Calculated properties

* decomposition of SiBrI* into SiBr* and I* over the Mo/Si-terminated (110) facet of MoSi₂ in its tetragonal phase: harmonic transition-state theory on RPBE//rev-vdW-DF2 (remark: no saddle, as the path falls straight to the products) base-10 logarithm of the forward reaction rate constant in s⁻¹ at 200 °C 11.2, base-10 logarithm of the forward reaction rate constant in s⁻¹ at 300 °C 11.4, base-10 logarithm of the forward reaction rate constant in s⁻¹ at 400 °C 11.6, log10 of the reverse rate coefficient in s⁻¹ per surface site at 300 °C, for unit coverages of the reacting species 9.9
* reaction Pt(CH3)2(cod)* + O* → Pt(CH2)(CH3)(cod)* + OH* on Pt(111), cod: 1,5-cyclooctadiene: rev-vdW-DF2 (remark: a lower path, on which other bonds change too, may exist; a much lower path may exist) stretched C-H bond length in the TS geometry (bond breaking) 1.31 angstrom, length of the forming H-O bond in the transition state 1.58 angstrom, magnitude of the imaginary vibrational wavenumber at the saddle point, slab kept rigid 646 cm⁻¹, Bader charge on the adsorbate in the transition state (net) -0.09 e, ΔE_ZPE‡ for the forward reaction -0.08 eV
* gaseous Al(CH3N(CH3)NH)(CH3)Cl: ωB97X-D3(BJ) electric dipole moment 3.79 D
* NiSi (Pnma), interstitial I (Iᵢ) diffusion, resting state: I_Si + kicked-out Si: PBEsol on rescaled r²SCAN geometries (remark: not checked against measurements; the lowest interstitial has a host atom off its site, which may take a high barrier to reach; the small cell strains the interstitial, raising its energy; the small cell strains the saddle, raising its energy) migration energy E_m along [010] excluding zero-point energy 2.03 eV, diffusion barrier along [010] with r2SCAN zero-point correction 2.02 eV
* amorphous ternary oxide containing gallium and zinc in a mole ratio of 2 to 1, Zn atom (bonded to 3 O and 1 H; to 4 O without the defect; 1.75 Å from the defect) at an O vacancy holding one H (charge -1; as H on metal; the missing O was bonded to 2 Ga and 1 Zn; nearest metals Ga at 1.6 Å, Zn at 1.8 Å, Ga at 3.1 Å, Zn at 3.4 Å and Ga at 3.5 Å): r2SCAN meta-GGA (remark: not checked against measurements; a learned potential made the glass; metals trap two of the electrons; without the cell's charged background, about 0.2 eV higher per unit of positive charge; with the core hole its sign may differ) initial-state contribution to the Zn 1s binding energy shift from the average over Zn atoms in the defect-free film 0.18 eV, initial-state Zn 1s core-level binding energy shift relative to the same atom in the defect-free structure 0.64 eV
* α-cristobalite SiO₂(101) surface with 4.9 single silanol groups per nm², Si atom (in C3H9O4Si; bonded to H and 2 O, and to O of the surface) of the adsorbed product of the step O-SiHMe(OEt)* + O3 → O-SiH(OEt)(OOOMe)* (earlier: SiHMe(OEt)2 binds at O-H and loses OEt as EtOH), adsorbate coverage of 0.61 per nm²: r²SCAN ΔSCF on r²SCAN+rVV10 geometries (remark: not checked against measurements; the product may have lower forms) core-level Si 2p3/2 binding-energy shift (relative to Si bonded to H, 2 O and C in gaseous SiHMe(OEt)2) 1.08 eV, initial-state part of the Si 2p3/2 shift (relative to Si bonded to H, 2 O and C in gaseous SiHMe(OEt)2) 1.61 eV, final-state (screening) part of the Si 2p3/2 shift (relative to Si bonded to H, 2 O and C in gaseous SiHMe(OEt)2) -0.53 eV
* the reaction RuCl2(CO)3* → RuCl2(CO)2* + CO* on Ru/Si-terminated CsCl-type RuSi(110) precovered with 10.3 H per nm², 0.97 nm² cell: RPBE//rev-vdW-DF2 barrier height from the adsorbed reactant to the transition state 0.21 eV, apparent activation energy relative to the gas-phase reactant 0.08 eV, change in transition-state energy from the clean surface, with both energies relative to the gas 0.91 eV
* gaseous IrMe, name: methyliridium: G0W0@ωB97X-D3(BJ)//ωB97X-D3(BJ) (remark: not checked against measurements) IE of occupied level 1, numbered from the top with degenerate levels merged 7.9 eV, IE of occupied level 2, numbered from the top with degenerate levels merged 8.7 eV, IE of occupied level 3, numbered from the top with degenerate levels merged 8.9 eV, IE of occupied level 4, numbered from the top with degenerate levels merged 9.7 eV, IE of occupied level 5, numbered from the top with degenerate levels merged 10.3 eV, IE of occupied level 6, numbered from the top with degenerate levels merged 11.6 eV